DFT results

Calculations on Th3PN3 (space group R-3) with r2SCAN yield a κ_L along the highest-κ direction at 300 K (r2SCAN, BTE) of 11.25 W/m-K. Calculations on ordered Bi2Te2.5S0.5 (space group Cm) with r²SCAN+rVV10 yield a κ_L along the highest-κ direction at 300 K (r2SCAN, BTE) of 1.42 W/m-K. With r²SCAN+rVV10, we obtain for Ag2ZnGeTe4 (space group I-4) a κ_L along the highest-κ direction at 300 K (r2SCAN, BTE) of 1.21 W/m-K. With r2SCAN, we obtain for CuZn2GaTe4 (space group I-42m) a κ_L along the highest-κ direction at 300 K (r2SCAN, BTE) of 12.27 W/m-K and a r2SCAN isotope effect P = (κ_pure − κ_nat)/κ_nat on the lattice thermal conductivity at 300 K of 2.49 %. Calculations on ordered ZnGe0.5Si0.5P2 (space group I-4) with r2SCAN yield a κ_L along the highest-κ direction at 300 K (r2SCAN, BTE) of 31.45 W/m-K. With r2SCAN, we obtain for ordered Mg0.75Cd0.25Se (space group P-43m) a κ_L along the highest-κ direction at 300 K (r2SCAN, BTE) of 9.35 W/m-K. With r²SCAN+rVV10, we obtain for CaMg5Sb4 (space group P-3m1) a κ_L along the highest-κ direction at 300 K (r2SCAN, BTE) of 1.85 W/m-K. Calculations on ordered In0.2Al0.8As (space group Imm2) with r²SCAN+rVV10 yield a κ_L along the highest-κ direction at 300 K (r2SCAN, BTE) of 33.15 W/m-K. Calculations on Cu2ZnGeSe2S2 (space group C2) with r2SCAN yield a κ_L along the highest-κ direction at 300 K (r2SCAN, BTE) of 6.57 W/m-K. With r2SCAN, we obtain for HgBeSe2 (space group I-42d) a κ_L along the highest-κ direction at 300 K (r2SCAN, BTE) of 1.52 W/m-K. With r²SCAN+rVV10, we obtain for Al2SnTe (space group I-42d) a κ_L along the highest-κ direction at 300 K (r2SCAN, BTE) of 19.24 W/m-K. With r2SCAN, we obtain for Li2HgSnTe4 (space group I-42m) a κ_L along the highest-κ direction at 300 K (r2SCAN, BTE) of 1.87 W/m-K. With r2SCAN, we obtain for orthorhombic ZnSiN2 (space group Pna21) a κ_L along the highest-κ direction at 300 K (r2SCAN, BTE) of 60.24 W/m-K and a r2SCAN isotope effect P = (κ_pure − κ_nat)/κ_nat on the lattice thermal conductivity at 300 K of 3.4 %. Calculations on zinc-blende BeTe (temperature: 300) with r2SCAN yield a κ_L along the highest-κ direction at 300 K (r2SCAN, BTE) of 77.82 W/m-K, an average lattice thermal conductivity κ_L at 300 K without isotope scattering (Boltzmann transport equation, r2SCAN) of 154.04 W/m-K, a four-phonon contribution to the total scattering rate of heat-carrying phonons at 300 K (BTE, r2SCAN) of 10.1 %, a thermal-conductivity-weighted median phonon mean free path at 300 K from r2SCAN BTE calculations of 164.0 nm, a lattice contribution to the thermal conductivity along a at 300 K (Boltzmann transport, r2SCAN functional) of 77.82 W/m-K and a lattice thermal conductivity along the b axis at 300 K (BTE, r2SCAN) of 77.82 W/m-K. Calculations on AgTaWO6 (space group R3) with r2SCAN yield a κ_L along the highest-κ direction at 300 K (r2SCAN, BTE) of 4.65 W/m-K. With r2SCAN, we obtain for AgPtO2 (space group P2/m) a κ_L along the highest-κ direction at 300 K (r2SCAN, BTE) of 18.54 W/m-K. With r2SCAN, we obtain for BeSnP2 (space group I-42d) a κ_L along the highest-κ direction at 300 K (r2SCAN, BTE) of 36.96 W/m-K. With r2SCAN, we obtain for DySbO4 (space group P-1) a κ_L along the highest-κ direction at 300 K (r2SCAN, BTE) of 6.05 W/m-K. With r2SCAN, we obtain for GeSi2O6 (space group C2) (temperature: 300) a κ_L along the highest-κ direction at 300 K (r2SCAN, BTE) of 9.75 W/m-K, an average lattice thermal conductivity κ_L at 300 K without isotope scattering (Boltzmann transport equation, r2SCAN) of 6.69 W/m-K, a four-phonon contribution to the total scattering rate of heat-carrying phonons at 300 K (BTE, r2SCAN) of 31.7 %, a thermal-conductivity-weighted median phonon mean free path at 300 K from r2SCAN BTE calculations of 22.9 nm, a lattice contribution to the thermal conductivity along a at 300 K (Boltzmann transport, r2SCAN functional) of 4.77 W/m-K and a lattice thermal conductivity along the b axis at 300 K (BTE, r2SCAN) of 5.40 W/m-K. Calculations on ilmenite NaSbO3 with r2SCAN yield a κ_L along the highest-κ direction at 300 K (r2SCAN, BTE) of 11.99 W/m-K. With r2SCAN, we obtain for Cd2GeO4 (space group P4322) a κ_L along the highest-κ direction at 300 K (r2SCAN, BTE) of 6.39 W/m-K. With r2SCAN, we obtain for ordered In0.5Ga1.5O3 (space group Cm) a κ_L along the highest-κ direction at 300 K (r2SCAN, BTE) of 5.80 W/m-K. Calculations on chalcopyrite CdSiAs2 with r²SCAN+rVV10 yield a κ_L along the highest-κ direction at 300 K (r2SCAN, BTE) of 7.86 W/m-K and a relative increase in κ_ph at T = 300 K with all elements monoisotopic (r²SCAN including dispersion forces) of 1.5 %. Calculations on YScV2O8 (space group I-4m2) with r2SCAN yield a κ_L along the highest-κ direction at 300 K (r2SCAN, BTE) of 3.13 W/m-K and a r2SCAN isotope effect P = (κ_pure − κ_nat)/κ_nat on the lattice thermal conductivity at 300 K of 0.1 %.